Computed values

Within sX-LDA, Na5InF8 (space group R-3m) (started as C2/m) is found to have a computed band-gap energy of 6.74 eV.
Si5GeSn4 (space group R3m, #160) was studied in DFT (LDA), where its average DOS within approximately ±0.2 eV of the Fermi level equals 0.027 states/eV per atom.
Mg4NiSTe4 (space group I-4, #82) was studied in PET-OMat-S (machine-learned potential), where its volume equals 30.1 Å³ per atom.
Within DFT-r2SCAN, La2InTe (space group R-3m, #166) is found to have a B_0 of 49 GPa.
Ba2Pd3O5 (space group Cmmm, #65) was studied in DFT-PBEsol, where its ρ equals 7.181 g/cc, its mean NN distance equals 2.161 angstrom, its length of lattice vector a equals 4.035 angstrom, its unit cell dimension b equals 20.63 angstrom, its c-axis lattice parameter equals 3.745 angstrom and its avg. NN distance at the Pd site (4 neighbors) equals 2.021 angstrom.
Within MS1, Li4LuSc3Te8 (space group C2/m, #12) is found to have an effective mass of electrons of 0.40 m_e.
Within DFT-r2SCAN, BaSn6 (space group Cmcm, #63) is found to have an average DOS within approximately ±0.4 eV of the Fermi level of 0.301 states/eV per atom.
Within HSEsol, SnSi8C (space group R3m, #160) (ε_[11-20] = -1.6%, uniaxial) is found to have an average DOS within approximately ±0.2 eV of the Fermi level of 0.097 states/eV per atom, a total energy per atom referenced to zero strain of 1.495 meV/atom and a uniaxial normal stress (compression negative) of -1.960 GPa.
Within DFT-PBEsol, HfCo2Ga (space group Pm-3m, #221) is found to have a volume of 13.3 Å³ per atom.
Ru2P2SeS (space group P-1, #2) (P-1-type order, 36% pairs of dissimilar atoms) was studied in DFT-r2SCAN, where its volume equals 15.7 Å³ per atom.
Within rev-vdW-DF2, Sb3AsS3 (space group R-3m, #166) (-0.75% equibiaxial strain in (0001)) is found to have a volume of 24.8 Å³ per atom.
Within DFT-r2SCAN, Pb3SnSe2Te2 (space group P4/mmm, #123) (ε_[110] = -1.5%, uniaxial) is found to have a volume of 31.2 Å³ per atom.